Simulation summary

compound	system	functional	remark	result
initially bare α-MoO3(010), after adsorbing 1.5 HF per nm²	1.29 nm² cell	r2SCAN+rVV10	the slab may be too thin	mean Bader charge of added H bonded to 1 F 0.75 e; r(H-F), average bond length for added H atoms bonded to 1 F 0.944 Å
Ga<sub>2</sub>O<sub>3</sub> in the amorphous state	O atom (bonded to 3 Ga; 3.80 Å from the defect) at interstitial H (charge -1; as a hydroxyl; nearest metals Ga at 2.4 Å, Ga at 2.4 Å, Ga at 2.5 Å, Ga at 2.8 Å and Ga at 3.2 Å)	LAK on r2SCAN geometries	such values missed their lab check; a learned potential made the glass; metals trap two of the electrons, and in HSE06 such forms are almost never as stable as charge +1; includes a lasting rearrangement of the glass	C_Q (e²qQ/h) of ¹⁷O 5.05 MHz
amorphous InGaZnO4 of low density (5.24 g/cm³)	O atom (bonded to 3 In; 3.27 Å from the defect) at an O vacancy holding one H (charge -1; as H on metal; the missing O was bonded to 1 In, 1 Ga and 1 Zn; nearest metals Zn at 1.5 Å, Ga at 1.9 Å, In at 2.2 Å, Zn at 2.7 Å and In at 3.1 Å)	r²SCAN	such values missed their lab check; a learned potential made the glass; metals trap two of the electrons, and in HSE06 such forms are almost never as stable as charge +1	C_Q (e²qQ/h) of ¹⁷O 4.55 MHz; EFG asymmetry parameter η 0.63
BH adsorbed on Cu(111)	0.9 nm² surface supercell	r2SCAN+rVV10//rev-vdW-DF2	lies above a mixture of thinner and denser layers in rev-vdW-DF2	E<sub>f</sub> per adsorbate at 4.4 nm⁻² (average, referenced to BH<sub>3</sub>(g) and H<sub>2</sub>(g)) -1.13 eV; E<sub>f</sub> per adsorbate at 8.9 nm⁻² (average, referenced to BH<sub>3</sub>(g) and H<sub>2</sub>(g)) -1.14 eV; E<sub>f</sub> per adsorbate at 13.3 nm⁻² (average, referenced to BH<sub>3</sub>(g) and H<sub>2</sub>(g)) -1.09 eV
amorphous In-Ga-Zn oxide (In:Ga:Zn = 1:3:2)	O atom (bonded to 1 In, 1 Ga and 2 Zn; 3.17 Å from the defect) at interstitial H (charge +1; as a hydroxyl; nearest metals Zn at 2.4 Å, In at 2.4 Å, Zn at 2.5 Å, Zn at 2.7 Å and Zn at 2.7 Å)	r²SCAN	such values missed their lab check; a learned potential made the glass	C_Q (e²qQ/h) of ¹⁷O -3.84 MHz; EFG asymmetry parameter η 0.86
bixbyite In<sub>2</sub>O<sub>3</sub>	Ba<sub>In</sub> defect, Wyckoff 8a site, 6-fold coordinated by O, mean neighbour distance 2.18 Å	DD-RSH-CAM	a lower state may be missing; a further charge may be stable; this method missed its lab check	highest thermodynamically stable charge state 3 e; lowest stable net charge -1 e
low-cristobalite SiO<sub>2</sub>(101) (single-silanol coverage: 4.9 nm⁻²)	band of the Si-O stretch of OH bonded to Hf and Si (mixed with the motion of the slab's own bonds; one mode per cell) at the reacting site before the step O-HfCl3* + N2H4 → O-HfCl2(NHNH2)* + HCl (earlier: HfCl4 binds at O-H and loses Cl as HCl), 1.6 nm² supercell	PBEsol	such values missed their lab check in r2SCAN+rVV10; less sure, as it couples to atoms that were held	harmonic frequency 810 cm-1
V_O near the SiO<sub>2</sub>/GaN interface on the polar faces of GaN	GaN(0001)/a-SiO<sub>2</sub>, Ga face, interface 1, distance 0.7 Å into a-SiO<sub>2</sub>	HSE06	one site in one model; a metastable level; this method missed its lab check	E(+2/+1) − E<sub>V</sub>, with E<sub>V</sub> of GaN 2.02 eV; E(+1/0) − E<sub>V</sub>, with E<sub>V</sub> of GaN 1.50 eV
the gas-phase dissociative ionization e⁻ + Zr(OH)4 → Zr(OH)3⁺ + OH + 2 e⁻	-	B2GP-PLYP-D3(BJ)//ωB97X-D3(BJ)	not checked against measurements	reaction threshold energy from thermochemistry at 0 K 11.75 eV
β-Si<sub>3</sub>N<sub>4</sub>(0001) surface with 6.0 NH<sub>2</sub> groups and 6.0 NH groups per nm²	etch step (*N)2(*NH)Si(OH) + HCl(g) → (*N)2SiCl(OH)···*NH2 (HCl adding across the Si-N back bond (to *NH)), 1.50 nm² supercell	HSE06-D3(BJ)//r2SCAN+rVV10	-	theoretical electronic gap of the starting thin slab model, counting surface states 4.39 eV; highest occupied level of the slab relative to the vacuum level before reaction -5.08 eV; E<sub>LUMO</sub> (slab, before reaction, vs. vacuum) -0.69 eV
gaseous CoCl2(PMe3)	name: dichloro(trimethylphosphine)cobalt	B2GP-PLYP-D3(BJ)//ωB97X-D3(BJ)	not checked against measurements; spin-contaminated	adiabatic IP 8.30 eV
amorphous TiO<sub>2</sub> surface bearing 4.1 OH groups per nm²	reaction aniline → aniline* (which only swaps a proton with the surface), 1.46 nm² periodic slab, gas held at 10 Pa	transition-state theory on optB88-vdW//r2SCAN+rVV10	r2SCAN+rVV10 missed its lab check on sticking probabilities; one patch of a glass that a learned potential made; other bonds change too; the product can fall back, so it assumes a further step that takes 1 s; the saddle may be that of another motion; the step only swaps a proton, and leaves the molecule whole; with estimated vibrations	log10(r<sub>net</sub> / s⁻¹) per site at 150 °C, competing reactions neglected -1.7; log10(r<sub>net</sub> / s⁻¹) per site at 250 °C, competing reactions neglected -2.8; log10(r<sub>net</sub> / s⁻¹) per site at 350 °C, competing reactions neglected -4.5; log10(r<sub>net</sub> / s⁻¹) per site at 450 °C, competing reactions neglected -5.8